DFT results

## SnMnCu2SeS3 (Cm, No. 8)
r2SCAN results
magnitude of CQ(Mn): 11.6 MHz
Mn NQR frequency ν_NQR (highest line): 3.18 MHz
principal component of the electric field gradient at the tin site: -1.76 ×10²¹ V/m²
ηQ(Sn): 0.28
principal component of the electric field gradient at the selenium site: 28.2 ×10²¹ V/m²
ηQ(Se): 0.03

## GaPtBa2N (P2_1/m, No. 11)
r2SCAN+rVV10 results
magnitude of CQ(N): 0.603 MHz
N NQR frequency ν_NQR (highest line): 0.602 MHz

## Sn3Pd2Ca2 (C2/m, No. 12)
r2SCAN results
magnitude of CQ(Pd): 33.7 MHz
Pd NQR frequency ν_NQR (highest line): 9.18 MHz

## Zn2Ni6Ge (P-62m, No. 189)
r2SCAN results
magnitude of CQ(Ge): 40.9 MHz
Ge NQR frequency ν_NQR (highest line): 6.81 MHz

## SnMn2CrN (P4/mmm, No. 123)
r2SCAN results
magnitude of CQ(Mn): 49.1 MHz
Mn NQR frequency ν_NQR (highest line): 14.4 MHz
principal component of the electric field gradient at the tin site: -0.81 ×10²¹ V/m²
ηQ(Sn): 0.00
principal component of the electric field gradient at the nitrogen site: -1.05 ×10²¹ V/m²
ηQ(N): 0.00

## Cs2ZnSe2 (Ibam)
r2SCAN+rVV10 results
magnitude of CQ(Zn): 4.16 MHz
Zn NQR frequency ν_NQR (highest line): 1.18 MHz
principal component of the electric field gradient at the selenium site: -12.9 ×10²¹ V/m²
ηQ(Se): 0.26

## Ag2SrGeSe2S2 (C2, No. 5)
r2SCAN results
magnitude of CQ(Ge): 9.20 MHz
Ge NQR frequency ν_NQR (highest line): 1.53 MHz
principal component of the electric field gradient at the selenium site: 28.4 ×10²¹ V/m²
ηQ(Se): 0.57
principal component of the electric field gradient at the sulfur site: 12.7 ×10²¹ V/m²
ηQ(S): 0.55

## UCaBa2O6 (C2/m, No. 12)
r2SCAN results
magnitude of CQ(Ca): 0.739 MHz
Ca NQR frequency ν_NQR (highest line): 0.157 MHz
principal component of the electric field gradient at the uranium site: -10.9 ×10²¹ V/m²
ηQ(U): 0.64